Simulation summary

## FeRhAu in P4/nmm, no. 129
PBEsol results
lattice parameter a: 2.723 Å
c-axis length: 11.39 Å
density: 13.98 g/cm3
avg. NN distance rNN: 2.618 Å